DFT results

* zinc-blende indium(III) phosphide (F-43m), Sb substituting for In, energetically preferred configuration in each charge state: r2SCAN isotropic principal value of the elastic dipole (positive if it expands the crystal) (charge +2, Fermi level at the valence band top) 2.8 eV
* amorphous Ga2O3, O atom (bonded to 3 Ga; 3.42 Å from the defect) at an O vacancy (charge +2; the missing O was bonded to 3 Ga; nearest metals Ga at 1.9 Å, Ga at 2.2 Å, Ga at 2.9 Å, Ga at 3.0 Å and Ga at 3.2 Å): HSE06 on r2SCAN geometries (remark: such values missed their lab check; a learned potential made the glass; includes a lasting rearrangement of the glass) quadrupole coupling C_Q of ¹⁷O 6.28 MHz
* cubic boron phosphide, Mn interstitial defect: r2SCAN with HSE06 band edges (remark: a lower state may be missing) zero phonon line (hole capture at charge -1) 1.50 eV, relaxation energy (hole capture at charge -1) 0.12 eV, mean phonon energy (hole capture at charge -1) 56 meV, lower bound on the Huang Rhys factor (hole capture at charge -1) 2.2, classical barrier to nonradiative capture (hole capture at charge -1) 3.87 eV, emission width at 300 K (hole capture at charge -1) 0.22 eV
* H2* + Cl* → HCl* + H* step on the Al-terminated (10-11) facet of Ni2Al3: optB88-vdW//rev-vdW-DF2 (remark: not checked against measurements) reaction energy (each species adsorbed separately) 1.46 eV